Calculated properties

[transition-state theory on HSE06-D3(BJ)//r²SCAN+rVV10] a-SiO2 with a surface OH coverage of 4.1 per nm², reaction [C2F3O2]* + Ru(tmm)(CO)3 → [C2F3O2]Ru(tmm)(CO)2* + CO (Ru(tmm)(CO)3 = tricarbonyl(trimethylenemethane)ruthenium) at a full inhibitor layer of CF3COOH (bound by CF3COOH + OH* → C2O2F3* + H2O; 3.4 per nm²), less one molecule per cell,, 1.45 nm² surface unit cell, gas-phase pressure of 10 Pa (remark: not checked against measurements; an unconfirmed saddle; one patch of a glass that a learned potential made; the slab has a lower form; with estimated vibrations): kB T² d ln k/dT for the reaction from the adsorbed state at 250 °C = 1.76 eV, log10 of the rate constant from the adsorbed state in s⁻¹ at 250 °C = -5.1, base-10 logarithm of the reverse rate coefficient in s⁻¹ at 250 °C = 11.5, log10 of the reactive sticking coefficient at 250 °C = -18.0